First-principles data

Within DLPNO-CCSD(T)/CBS//B3LYP-D4 plus ωB97M-V/SMD solvation, the aqueous reaction of the OH⁻ ion with BF2-OSi(OH)3 (a model cluster for borosilicate glass) that breaks the B–O bond (with 3 extra explicit water molecules and 1 M etchant, via an associative route) (remark: this method missed its lab check; rough, as its top isn't a saddle) is found to have a Gibbs energy barrier at 25 °C (largest rise from the reactants or any minimum reached first) of 94.2 kJ/mol and a log10 of the Eyring rate per bond in s⁻¹ (25 °C, 1 mol/L of etchant) of -3.7.
initially clean Ni(100) after adsorption of 16.7 H atoms per nm² (surface area of 0.96 nm² per cell) was studied in r2SCAN+rVV10 (remark: from a provisional projection), where its mean ICOHP of the intact back bonds to Ni before the modification (surface Ni bonded to 4 H of the added atoms) equals -1.15 eV and its mean ICOHP of the intact back bonds to Ni after the modification (surface Ni bonded to 4 H of the added atoms) equals -0.77 eV.